| crystal | space group | system | functional | tensile surface stress averaged over directions [N/m] |
|---|---|---|---|---|
| Ni2YGe2(103) surface | I4/mmm, #139 | outermost layer Ni, subsurface Ge | r²SCAN | 1.1 |
| In2Y6C(110) surface | Fm-3m, #225 | outermost layer half a layer of Y, subsurface Y2In2C | r²SCAN | 0.9 |